First-principles data

r2SCAN+D4 gives Si2H6Te (P-1) a net spin moment of 0.00 μ_B/atom. GGA-PBE gives hexagonal PdOs$_4$Re$_3$ (No. 187) a ρ of 20.37 g/cc, an energy above the convex hull of competing phases of 68 meV per atom, an E$_{coh}$ per atom of 7.61 eV atom⁻¹ and a D(E$_F$) of 0.60 per eV per atom. r2SCAN meta-GGA gives trigonal BiIn$_2$Au$_2$ (No. 164) (no spin) a G of 9 GPa and a Young modulus of 26 GPa. r2SCAN+rVV10 gives cubic TaTlBr$_6$ (No. 216) a formation energy from the elements of -1.02 eV atom⁻¹. r2SCAN meta-GGA gives SbSI (I41md) a ρ of 4.29 g/cc and an E$_{coh}$ per atom of 2.56 eV atom⁻¹. In the lab, SbSI (phase not stated) shows a density of 5250 kg/m³ (273 K). HSE06 hybrid DFT predicts that monoclinic Cd$_2$SrTeO$_6$ (No. 7) has a computed band gap E$_g$ of 2.88 eV. GGA-PBE gives hexagonal Hg$_3$Mg$_5$ (No. 193) a ρ of 6.73 g/cc, an energy above the convex hull of competing phases of -1 meV per atom, an E$_{coh}$ per atom of 1.22 eV atom⁻¹ and a D(E$_F$) of 0.29 per eV per atom. r2SCAN meta-GGA gives pyrite-type MnTe$_2$ (No. 205) a max. atomic moment of 4.40 μ_B, a magnetization of 0.00 T and a lowest energy among non-FM spin configurations, referenced to FM of -97 meV per magnetic atom. In experiments on it, the ordered moment is 5 μB (cubic, for Mn, 4.2 K). HSE06 hybrid DFT gives trigonal TlBaGeH (No. 156) a computed band gap E$_g$ of 0.24 eV. r2SCAN+U predicts that rhombohedral ZnMnC$_2$O$_6$ (No. 148) has a formation energy from the elements of -1.76 eV atom⁻¹. r2SCAN meta-GGA predicts that WRe2Rh2 (R-3m) (no spin) has a ρ of 17.46 g/cc, an E$_{coh}$ per atom of 6.86 eV atom⁻¹ and a D(E$_F$) of 0.734 per eV per atom. GGA-PBE predicts that hexagonal Al$_3$Hf$_2$C$_4$ (No. 194) has an average volume per atom of 11.9 Å^3/atom. r2SCAN meta-GGA predicts that rhombohedral U$_2$PS (No. 166) has a net spin moment of 1.33 μ_B/atom. r2SCAN meta-GGA predicts that Li2CuScO4 (I-4m2) has a formation energy from the elements of -2.22 eV atom⁻¹. GGA-PBE gives B2 InAs a ρ of 6.88 g/cc, an energy above the convex hull of competing phases of 428 meV per atom, an E$_{coh}$ per atom of 2.46 eV atom⁻¹ and a D(E$_F$) of 0.58 per eV per atom. Experimentally, InAs (F-43m) has a cohesive energy of 3.13 eV per atom (atomisation enthalpy). Experimentally, InAs (zincblende, F-43m) has a density of 5.7 g/cm³ (298 K). r2SCAN meta-GGA gives orthorhombic ScY$_2$Ge$_2$ (No. 71) a ρ of 5.27 g/cc, an energy above the convex hull of competing phases of 88 meV per atom, an E$_{coh}$ per atom of 4.88 eV atom⁻¹ and a D(E$_F$) of 0.42 per eV per atom. r2SCAN meta-GGA predicts that Cr4ReB3 (I4/mcm) has a formation energy from the elements of -0.19 eV atom⁻¹. r2SCAN+rVV10 predicts that cubic BaS (No. 221) has a formation energy from the elements of -2.29 eV atom⁻¹. Measurements on BaS (NaCl type, Fm-3m) find a formation enthalpy of -2.298 eV/atom (298 K). HSE06 hybrid DFT gives tetragonal AlCsGeSi$_4$ (No. 119) a computed band gap E$_g$ of 0.00 eV. r2SCAN+D4 gives patronite VS4 (C2/c) a net spin moment of 0.00 μ_B/atom. r2SCAN meta-GGA predicts that orthorhombic CoTiSi (No. 62) (no spin) has a formation energy from the elements of -0.76 eV atom⁻¹. GGA-PBE gives hexagonal Co$_2$Fe$_3$La (No. 191) a max. atomic moment of 2.52 μ_B, a magnetization of 1.27 T, a magnitude of the spin polarization at the Fermi level of 67 % and a lowest energy among non-FM spin configurations, referenced to FM of 82 meV per magnetic atom. r2SCAN+rVV10 predicts that monoclinic K$_2$SiO$_3$ (No. 12) has a computed E$_g$ (direct) of 4.17 eV. r2SCAN meta-GGA predicts that cubic FeNi$_2$Ge (No. 225) has a ρ of 8.77 g/cc, an energy above the convex hull of competing phases of 59 meV per atom, an E$_{coh}$ per atom of 4.61 eV atom⁻¹ and a D(E$_F$) of 0.43 per eV per atom.